compound & symmetry & method & r2SCAN gap without the coupling [eV] & observed \\
\hline
ThHTeI & R3m & DFT (r2SCAN) & 2.15 & - \\
Y2MgPtO6 & P21/c & DFT (r2SCAN) & 2.65 & - \\
C6H5AgN2O2S & P21/c & DFT (r2SCAN) & 2.56 & - \\
C8H4N8 & P21 & DFT (r2SCAN) & 3.16 & - \\
Ba2IrTaO6 & Fm-3m & DFT (r2SCAN) & 1.92 & - \\
Ag3TeSe3Cl & R3m & DFT (r2SCAN) & 1.22 & - \\
CsTl2F3 & Pmc21 & DFT (r2SCAN) & 2.80 & - \\
bismuth(III) oxide & P42/nmc & DFT (r2SCAN) & 1.81 & Bi2O3 (tetragonal): band gap 2.78 eV \\
Ba2Hf3S8 & C2/m & DFT (r2SCAN) & 2.04 & - \\
RaCN2 & R-3m & DFT (r2SCAN) & 2.78 & - \\
Ba2SeF2 & Fddd & DFT (r2SCAN) & 3.08 & - \\
MgZn4S5 & P3m1 & DFT (r2SCAN) & 2.81 & - \\